Hf4TiSnSiGeO16 (Pmmm) was studied in r2SCAN (remark: doubtful: it includes the strain energy of another functional's geometry), where its ΔH_mix relative to Hf₄Sn₂SiGeO₁₆ (Pmmm) and Hf₄Ti₂SiGeO₁₆ (Pmmm) equals 6.082 meV per atom.